Zr6CB5 (P4/mmm), on the lattice of Zr6CN5
functional: PBEsol
room-temperature resistivity: 8.0 μΩ·cm

Li5Cd4 (P-3m1)
functional: r²SCAN
room-temperature resistivity: 12.4 μΩ·cm